ordered Cd0.5Zn0.5O [#99] was studied in optB86b-vdW (remark: doubtful: it includes the strain energy of another functional's geometry), where its E_f equals -0.96 eV per atom.
Within PET-OMAD-S (machine-learned potential), ordered Ga0.5Al0.5N [#156] is found to have an E_f of -1.05 eV per atom.
Within DFT (r2SCAN), AuAg3Sn4 [#51] is found to have an E_f of 0.04 eV per atom.
VSiC2 [#156] was studied in MACE-MPA-0 (machine-learned potential), where its E_f equals -0.03 eV per atom.
YLiOTe [#156] was studied in LAK (remark: doubtful: it includes the strain energy of another functional's geometry), where its E_f equals -2.04 eV per atom.
Within DFT (PBE), Cr2OSe [#115] (spins ferromagnetic) (remark: doubtful: it includes the strain energy of another functional's geometry) is found to have an E_f of -0.64 eV per atom.
SrCd3O4 [#221] was studied in r2SCAN+rVV10, where its E_f equals -1.70 eV per atom.
Ru2RhAl3 [#47] was studied in DFT (LDA), where its E_f equals -0.82 eV per atom.
Within DFT (r2SCAN), ordered Ba0.5Sr0.5TiO3 [#123] (remark: doubtful: it includes the strain energy of another functional's geometry) is found to have an E_f of -3.43 eV per atom.
Within PBE+D3(BJ), NbSnS3Se [#156] is found to have an E_f of -0.62 eV per atom.
Within TPSS, ordered TiSi0.75Ge0.25 [#10] (remark: doubtful: it includes the strain energy of another functional's geometry) is found to have an E_f of -0.57 eV per atom.
Pb2HfTiO6 [Pmm2] was studied in DFT (PBE), where its E_f equals -2.43 eV per atom.
VInAs [C2] was studied in DFT (r2SCAN) (remark: doubtful: it includes the strain energy of another functional's geometry), where its E_f equals -0.01 eV per atom.
Within DFT (PBE), ordered SrTi0.5Zr0.5O3 [#123] is found to have an E_f of -3.19 eV per atom.
AuSbS2 [#166] was studied in DFT (PBE), where its E_f equals 0.02 eV per atom.
Ti2PtCo [P4/mmm] was studied in DFT (PBE), where its E_f equals -0.58 eV per atom.